Calculated properties

Calculations on Cu2HgSiSeTe3 [No. 8] (uniaxial strain ε = -2.4% along [100]) with PET-OMAD-S (machine-learned potential) yield a strain-induced change in total energy of 2.326 meV/atom and a longitudinal stress in uniaxial tension (+) or compression (−) of -1.209 GPa.